First-principles data

- amorphous Si3N4 with 4.3 NH2 and 4.3 NH per nm², reaction [C5H7O2]* + RuO4 → [C5H7O2]O2RuO2* at a full inhibitor layer of acetylacetone (enol) (bound by Hacac + NH2* → C5H7O2* + NH3; 3.4 per nm²), 1.16 nm² cell: rev-vdW-DF2//r2SCAN+rVV10 (remark: not checked against measurements; its edge-sharing tetrahedra may be unusually reactive; one patch of a glass that a learned potential made; the slab has a lower form) transition-state energy (relative to the separated reactants) -0.20 eV, activation barrier (from the adsorbed state) 0.20 eV, reaction energy (from the separated reactants to the adsorbed products) -1.49 eV
- amorphous Ta2O5 with 4.7 OH per nm², reaction MoCl5 → MoCl4* + Cl* at a full inhibitor layer of (dimethylamino)trimethylsilane (bound by SiMe3(NMe2) + H* → SiC3H9* + C2H7N; 3.9 per nm²), less one molecule per cell,, 1.27 nm² cell: r2SCAN+rVV10 (remark: not checked against measurements; a higher saddle may lie on the way; an unconfirmed saddle; one patch of a glass that a learned potential made; the slab has a lower form) transition-state energy (relative to the separated reactants) 0.10 eV, activation barrier (from the adsorbed state) 0.62 eV
- clean W(110) surface, reaction Hf(OtBu)4 → C16H35HfO4* + H* (by C-H scission; Hf(OtBu)4 = tetrakis(tert-butoxo)hafnium) at a full inhibitor layer of butylphosphonic acid (bound by BuPO3H2 → PC4H10O3* + ½ H2; 5.4 per nm²), cell footprint 1.48 nm²: r2SCAN+rVV10 (remark: not checked against measurements; a surface atom is drawn up, over an unknown barrier; from a constrained structure, not a true saddle) transition-state energy (relative to the separated reactants) 7.28 eV, activation barrier (from the adsorbed state) 8.16 eV, shift of the transition-state energy by the inhibitor (inhibited less uninhibited surface, each at its best site) 10.19 eV
- amorphous HfO2 surface bearing 6.7 OH groups per nm², reaction Hf(NMe2)4 → HfC8H24N4(H)* (in which the surface's O-H bond parts, with what it took from the surface in brackets; Hf(NMe2)4 = tetrakis(dimethylamido)hafnium) at a full inhibitor layer of aniline (bound by aniline + OH* → C6H6N* + H2O; 4.2 per nm²), cell footprint 1.19 nm²: HSE06-D3(BJ)//r2SCAN+rVV10 (remark: not checked against measurements; one patch of a glass that a learned potential made) transition-state energy (relative to the separated reactants) 0.78 eV, activation barrier (from the adsorbed state) 1.57 eV, shift of the transition-state energy by the inhibitor (inhibited less uninhibited surface, each at its best site) 3.25 eV
- fluorosilicate glass (SiOF) with 7 atomic percent fluorine (model composition Si36F8O68), reaction Si-O + H2O → Si-OH + H-O of one molecule with one Si-O bond, average of 3 typical bonds: rev-vdW-DF2 on r2SCAN+rVV10 geometries (remark: barely checked against measurements; the glass is a bond-switching model; probably about 0.2 eV too low, to judge by coupled cluster on molecules) transition-state energy (relative to the free gas and the empty glass) 1.33 eV, activation barrier (from the molecule's lowest state beside the bond) 1.46 eV
- Si32P4O74 model of phosphosilicate glass with one phosphorus atom per eight silicon atoms, reaction Si-O + HBr → Si-Br + H-O of one molecule with one Si-O bond, a single typical 1.61 Å bond between the attacked Si (bound to 4 O) and the leaving O (bound to 2 Si, bond angle 158°): r2SCAN+rVV10 (remark: barely checked against measurements; the glass is a bond-switching model; probably about 0.2 eV too low, to judge by coupled cluster on molecules) transition-state energy (relative to the free gas and the empty glass) 1.90 eV, activation barrier (from the molecule's lowest state beside the bond) 2.10 eV
- clean Ru(0001) surface, reaction [C4H9S]* + Ru(EtCp)2 → EtCp* + [C4H9S]Ru(EtCp) (Ru(EtCp)2 = bis(ethylcyclopentadienyl)ruthenium) at a full inhibitor layer of butanethiol (bound by BuSH → C4H9S* + ½ H2; 5.7 per nm²), less one molecule per cell,, cell footprint 1.57 nm²: rev-vdW-DF2//r2SCAN+rVV10 (remark: not checked against measurements; an inhibitor lifts off the surface, over an unknown barrier; includes a rearrangement of the surface; its electronic state is in doubt; the top may be a constrained point on the way into the layer) transition-state energy (relative to the separated reactants) 2.62 eV
- TiN(100) (clean surface), reaction [C4H7O]* + Mo(PhEt)2 → [C4H7O]Mo(PhEt)* + PhEt (Mo(PhEt)2 = bis(ethylbenzene)molybdenum) at a full inhibitor layer of butanal (bound by butanal → C4H7O* + ½ H2; 5.6 per nm²), less one molecule per cell,, cell footprint 1.78 nm²: optB88-vdW//r2SCAN+rVV10 (remark: not checked against measurements; from a constrained structure, not a true saddle; the true top may be higher) transition-state energy (relative to the separated reactants) 0.32 eV, activation barrier (from the adsorbed state) 1.47 eV
- clean Cu(111) surface, reaction HfCp(NMe2)3 → Hf(C5H5)(NMe2)2* + NMe2* (HfCp(NMe2)3 = (cyclopentadienyl)tris(dimethylamido)hafnium) at a full inhibitor layer of hexafluoroacetylacetone (enol) (bound by Hhfac → C5HO2F6* + ½ H2; 2.7 per nm²), cell footprint 1.48 nm²: rev-vdW-DF2//r2SCAN+rVV10 (remark: not checked against measurements; from a constrained structure, not a true saddle; the inhibitors move aside, over an unknown barrier) transition-state energy (relative to the separated reactants) 2.39 eV, activation barrier (from the adsorbed state) 2.92 eV, shift of the transition-state energy by the inhibitor (inhibited less uninhibited surface, each at its best site) 2.58 eV
- amorphous SiO2 surface bearing 4.1 OH groups per nm², reaction OH* + Si(nBu)(OH)3 → C4H11O3Si* + H2O (Si(nBu)(OH)3 = butyltrihydroxysilane), cell footprint 1.45 nm²: HSE06-D3(BJ)//r2SCAN+rVV10 (remark: r2SCAN+rVV10 missed its lab check on barriers; one patch of a glass that a learned potential made; the reference surface relaxed to a lower form; the slab has a lower form) transition-state energy (relative to the separated reactants) 0.04 eV
- clean Pt(111) surface, reaction MoO2Cl2 → MoO2Cl* + Cl*, cell footprint 1.07 nm²: r2SCAN+rVV10 (remark: this method missed its lab check on barriers; a higher saddle may lie on the way; a lower path may exist; its electronic state is in doubt) transition-state energy (relative to the separated reactants) -1.59 eV
- amorphous Al2O3 with 7.2 OH per nm², reaction O-H* + MoCl5 → O-MoCl4* + HCl at a full inhibitor layer of iodoethane (bound by EtI + H* → C2H5* + HI; 4.5 per nm²), 1.11 nm² cell: r2SCAN+rVV10 (remark: not checked against measurements; from a constrained structure, not a true saddle; one patch of a glass that a learned potential made; the slab has a lower form) transition-state energy (relative to the separated reactants) 0.30 eV, activation barrier (from the adsorbed state) 1.59 eV, shift of the transition-state energy by the inhibitor (inhibited less uninhibited surface, each at its best site) 1.61 eV
- clean Mo(110) surface, reaction Mo(NtBu)2(NMe2)2 → Mo(NtBu)(NMe2)2* + NtBu* (Mo(NtBu)2(NMe2)2 = bis(tert-butylimido)bis(dimethylamido)molybdenum) at a full inhibitor layer of acetic acid (bound by AcOH → C2H3O* + O* + ½ H2; 3.9 per nm²), less one molecule per cell,, cell footprint 1.54 nm²: optB88-vdW//r2SCAN+rVV10 (remark: not checked against measurements; from a constrained structure, not a true saddle; the inhibitors move aside, over an unknown barrier) transition-state energy (relative to the separated reactants) 0.46 eV, activation barrier (from the adsorbed state) 1.91 eV, shift of the transition-state energy by the inhibitor (inhibited less uninhibited surface, each at its best site) 4.68 eV
- amorphous La2Si2O7, reaction Si-O + H2O → Si-OH + H-O of one molecule with one Si-O bond, at one 1.61 Å bond picked for a low transition state, with the attacked Si bonded to 4 O, and the leaving O to 1 Si and 2 La at angles of 115° and 144° to the bond: rev-vdW-DF2 on r2SCAN+rVV10 geometries (remark: barely checked against measurements; a learned potential made the glass; other bonds change too; probably about 0.2 eV too low, to judge by coupled cluster on molecules; the search is unsure in glasses with a metal; the highest of 2 saddles; the attacked bond doesn't fully break) transition-state energy (relative to the free gas and the empty glass) 0.14 eV
- clean TiSi2(001) with the C54 structure, reaction HfCl4 → HfCl3* + Cl* at a full inhibitor layer of acetylacetone (enol) (bound by Hacac → C5H7O2* + H*; 2.6 per nm²), cell footprint 1.57 nm²: rev-vdW-DF2//r2SCAN+rVV10 (remark: not checked against measurements; an unconfirmed saddle; other bonds change too; the inhibitors move aside, over an unknown barrier; the slab has a lower form) transition-state energy (relative to the separated reactants) 0.56 eV, activation barrier (from the adsorbed state) 0.92 eV, shift of the transition-state energy by the inhibitor (inhibited less uninhibited surface, each at its best site) 3.78 eV
- silicon-rich hydrogenated amorphous silicon nitride (SiN:H) with 13% H (modelled as Si52N56H16), reaction Si-H + HF → Si-F + H2 of one molecule with one Si-H bond, lowest found in a search over such bonds: rev-vdW-DF2 on r2SCAN+rVV10 geometries (remark: barely checked against measurements; the glass is a bond-switching model; probably about 0.2 eV too low, to judge by coupled cluster on molecules) transition-state energy (relative to the free gas and the empty glass) 0.54 eV
- amorphous SiO2 with one OH group to six Si (modelled as Si36O75H6), reaction Si-O + HCl → Si-Cl + H-O of one molecule with one Si-O bond, at one 1.6 Å bond picked as typical, with the attacked Si bonded to 4 O, and the leaving O to 2 Si at an angle of 150° to the bond: r2SCAN+rVV10 (remark: barely checked against measurements; the glass is a bond-switching model; probably about 0.2 eV too low, to judge by coupled cluster on molecules) transition-state energy (relative to the free gas and the empty glass) 1.65 eV, activation barrier (from the molecule's lowest state beside the bond) 2.08 eV
- otherwise H-covered 4H-SiC(000-1), reaction C2H4(g) → C2H4* (addition to dangling bonds; one C atom bonds to each site) at two neighbouring top atoms (bare C and bare C), 0.98 nm² cell: HSE06-D3(BJ)//r2SCAN+rVV10 (remark: r2SCAN+rVV10 missed its lab check on barriers; a spin crossing wasn't calculated; its electronic state is in doubt) transition-state energy (relative to the separated reactants) -0.26 eV, reverse barrier 3.64 eV
- hydroxylated m-ZrO2(-111), bridging OH coverage 4.5 nm⁻², reaction butanal → butanal* (bound by its C and its O), cell footprint 1.33 nm²: rev-vdW-DF2//r2SCAN+rVV10 (remark: r2SCAN+rVV10 missed its lab check on barriers) transition-state energy (relative to the separated reactants) -0.98 eV
- a-SiC:H with 42 at.% H (modeled as Si40C44H60), reaction Si-H + H2 → Si-H + H2 of one molecule with one Si-H bond, for a single site chosen for its low-energy transition state, bond length 1.49 Å, the Si under attack bound to 1 H and 3 C and the departing H to 1 Si: rev-vdW-DF2 on r2SCAN+rVV10 geometries (remark: barely checked against measurements; the glass is a bond-switching model; other bonds change too; probably about 0.2 eV too low, to judge by coupled cluster on molecules) transition-state energy (relative to the free gas and the empty glass) 2.26 eV, activation barrier (from the molecule's lowest state beside the bond) 2.27 eV
- low-k organosilicate glass (SiCOH) with a 1:1 CH3:Si ratio (Si22C22O33H66 supercell), reaction Si-CH3 + HF → Si-F + CH4 of one molecule with one Si-CH3 bond, lowest identified by screening such bonds: rev-vdW-DF2 on r2SCAN+rVV10 geometries (remark: barely checked against measurements; the glass is a bond-switching model; probably about 0.2 eV too low, to judge by coupled cluster on molecules) transition-state energy (relative to the free gas and the empty glass) 1.23 eV